DFT results

Q: What does transition-state theory on r²SCAN+rVV10 give for the reaction O-H* + HfCl4 → O-HfCl3* + HCl at a full inhibitor layer of tris(dimethylamino)(methyl)silane (bound by SiMe(NMe2)3 + H* → SiC5H15N2* + C2H7N; 1.4 per nm²), less one molecule per cell, on a-SiO2 with a surface OH coverage of 4.1 per nm² (in-plane cell area 1.45 nm², pressure of the gas 10 Pa) (remark: not checked against measurements; one patch of a glass that a learned potential made; the slab has a lower form; with estimated vibrations)?
A: The log10 of the desorption rate constant of the gaseous product in s⁻¹ at 250 °C is 11.4 and the log10 of the reactive sticking probability at 250 °C is 0.0.